{"compound": "subsurface interstitial B under the stepped Ir(211) surface", "system": "1.4 B atoms/nm², most stable site up to 2.15 Å deep", "method": "rev-vdW-DF2", "remark": "this method missed its lab check on pure metals", "E_abs = E(host + B) − E(host) − [E(BH3, gas) − 3/2 E(H2, gas)] [eV]": -1.02, "E − E(B on surface) [eV]": 1.12}